Simulation summary

According to HSE06, monoclinic KAgZn3S3O (Cm) (remark: doubtful: the cell and its end members may not have kept one structure) has an energy of mixing from KAgZn3O4 and KAgZn3S4 in the Cm structure of 42.50 meV/atom.

According to AM05, KAgZn3S2O2 (Cm) (remark: doubtful: it includes the strain energy of another functional's geometry) has an energy of mixing from KAgZn3O4 and KAgZn3S4 in the Cm structure of 62.06 meV/atom.